GGA-PBEsol run on Zn at the Rh(111)/TiN(001) coincidence interface, interfacial solute density of one atom per 1.00 nm², 16:11 surface cells in coincidence at 4.3°, TiN side strained by 2.4% and -0.8% (remark: not checked against measurements; an idealized interface, with no sites tried inside the TiN) finished: segregation energy from a substitutional site in bulk Rh (negative if bound) (most stable site) = -0.23 eV